DFT results

At the PBE level, Tl3NSe2S (Cm) shows a heat of formation of 0.09 eV/atom.
At the PBE+D3(BJ) level, a freestanding sheet of HfSnS₄ (P2/m) (layer count 2) shows a cleavage energy of 0.36 J/m2.
At the PBE+D3(BJ) level, the (11-20) surface of Ga2Al3As4Sb (R3m) (4.1 Å film) shows a VBM depth below vacuum of 5.28 eV.
According to SCAN, a neutral missing Mg atom in MgCuO₃ (R-3) (40-atom supercell, referenced to the pure elements) (remark: doubtful: it includes the strain energy of another functional's geometry) has an E_f of 8.50 eV.
At the PET-OMAD-S (machine-learned potential) level, phenacite-type germanium nitride shows a cell volume per atom of 12.4 Å^3/atom.
At the RPBE level, HfTiN₂ (110) (P4/mmm) (d_slab = 4.4 Å) (remark: doubtful: it includes the strain energy of another functional's geometry) shows a surface energy γ of 1.08 J/m2.
According to PBEsol, TiTa₂VO₈ (P2/m) has a heat of formation of -2.82 eV/atom.
At the PBEsol+D3(BJ) level, P at the S position in Sn₂SSe₃ (P3m1) (1 out of 4) shows a calculated E_LUMO − E_HOMO of 0.000 eV.
At the PBE level, iron palladium (10-10) (R-3m) (d_slab = 4.7 Å) shows a workfunction of 4.58 eV.
At the PBE level, Al at the Ge position in a sheet of GeTiO₃ (1 out of 6) shows a net spin magnetic moment per cell of 1 Bohr magnetons and a highest spin moment of any atom of 0.184 Bohr magnetons.
According to HSE06+D3(BJ), the (010) surface of InAl2AsSb2 (Cm) (6.6 Å film) has a VBM depth below vacuum of 5.33 eV.
According to optB86b-vdW, SbVSe₄ (P2/m) has a near-Fermi-level density of states (DOS, window half-width ≈ 0.2 eV) of 0.573 states/eV per atom, a spin polarisation of the electronic states near the Fermi level of 42.18 % and a highest spin moment of any atom of 0.679 Bohr magnetons.